Computed values

With DFT-r2SCAN, we obtain for AuAg in Pm-3m (remark: doubtful) a Fermi velocity averaged over the Fermi surface of 12.23 10⁵ m/s.
Calculations on L12 LaPb3 in Pm-3m ((001) biaxial strain, ε = +2%) with DFT-r2SCAN (remark: doubtful) yield a Fermi velocity averaged over the Fermi surface of 5.470 10⁵ m/s and an energy difference ΔE with respect to the unstrained lattice of 3.436 meV/atom.